Within rev-vdW-DF2, the band of the Si-O stretch of OH bonded to Hf and Si (one mode per cell) at the reacting site before the step O-HfCl3* + MeNH2 → O-HfCl2(NHMe)* + HCl (earlier: HfCl4 binds at O-H and loses Cl as HCl) on α-cristobalite SiO2(101) with 4.9 single silanols per nm² (1.6 nm² cell) is found to have a mean length of the stretching bonds of 1.688 Å.